First-principles data

HSE06 with PBE spin-orbit shift and PBE potential alignment gives AlGaAs2/GaAs (cation first, ε = −1.2% in GaAs) (remark: positive if it keeps its carrier in the second material) a valence band discontinuity of 0.292 eV and a conduction band offset (CBO) of 0.134 eV. HSE06 with PBE spin-orbit shift and PBE potential alignment predicts that ZnTe/Ga3InSb4 (cation first, ε = −2.5% in Ga3InSb4) (remark: positive if it keeps its carrier in the second material) has a valence band discontinuity of 1.14 eV and a conduction band offset (CBO) of 0.626 eV. Our DFT code (r2SCAN) gives GaInP2/Ga4PAs3 (cation first, ε = +0% in Ga4PAs3) (remark: positive if it keeps its carrier in the second material) a valence band discontinuity of 0.169 eV and a conduction band offset (CBO) of 0.0365 eV. HSE06 with PBE spin-orbit shift and PBE potential alignment gives In2PSb on GaSb at +1.2% strain, cation first (remark: positive if it keeps its carrier in the second material) a valence band discontinuity of 0.290 eV and a conduction band offset (CBO) of -0.503 eV. VASP (PBE) predicts that CdSe on GaIn3As4 at +0% strain, cation first (remark: positive if it keeps its carrier in the second material) has a valence band discontinuity of 0.886 eV and a conduction band offset (CBO) of -0.144 eV. Our DFT code (r2SCAN) predicts that the cation-first GaP/Si7Ge heterojunction with Al–Si pairs at +2.49% substrate strain (remark: positive if it keeps its carrier in the second material) has a valence band discontinuity of 1.17 eV and a conduction band offset (CBO) of -0.145 eV. VASP (PBE) gives ZnSe on Ga3InAs4 at −0.5% strain, cation first (remark: positive if it keeps its carrier in the second material) a valence band discontinuity of 0.959 eV and a conduction band offset (CBO) of 0.0977 eV. VASP (LAK) predicts that InP on +0.25%-strained Ga3InAs4 (cation first, with Si–Si pairs) (remark: positive if it keeps its carrier in the second material) has a valence band discontinuity of 0.872 eV and a conduction band offset (CBO) of -0.102 eV. VASP (PBE) gives In4AsSb3 on −1%-strained AlGaSb2 (anion first) (remark: positive if it keeps its carrier in the second material) a valence band discontinuity of -0.311 eV and a conduction band offset (CBO) of -0.592 eV. Our DFT code (r2SCAN) gives InP/InAs (cation first, ε = +0% in InAs) (remark: positive if it keeps its carrier in the second material) a valence band discontinuity of 0.115 eV and a conduction band offset (CBO) of 0.560 eV. VASP (LAK) predicts that the Ge/SiGe heterostructure with SiGe at −1% strain (remark: positive if it keeps its carrier in the second material) has a valence band discontinuity of -0.534 eV and a conduction band offset (CBO) of 0.239 eV. Our DFT code (LDA) gives AlInAs2/GaInAs2 (cation first, ε = +1% in GaInAs2) (remark: positive if it keeps its carrier in the second material) a valence band discontinuity of 0.206 eV and a conduction band offset (CBO) of 0.615 eV. Our DFT code (LDA) predicts that AlP on +1%-strained Si3Ge (anion first) (remark: positive if it keeps its carrier in the second material) has a valence band discontinuity of 0.629 eV and a conduction band offset (CBO) of 0.413 eV.